Calculated properties

According to r²SCAN ΔSCF on r²SCAN+rVV10 geometries, a surface Hf atom (bonded to 3 O, 3 F and H, and to C and Zn of the adsorbate; 2.6 Å below the adsorbate-free surface's top heavy atom) beside intact adsorbed ZnEt2 on amorphous HfO2 with 6.7 F per nm² (coverage 0.84 per nm²) (remark: its lab check passed, but had no case like this; one small patch, and a learned potential made the glass; the surface is metastable, as it has a lower form; a bond of the surface opens; less sure for a transition metal in a compound) has a hafnium 4f7/2 core-electron binding energy shift (ΔCEBE) from the same level in the substrate of 0.57 eV, a Hf 4f7/2 initial-state shift vs. the substrate line of 0.50 eV and a final-state (screening) contribution to the Hf 4f7/2 binding energy shift from the substrate line of 0.07 eV.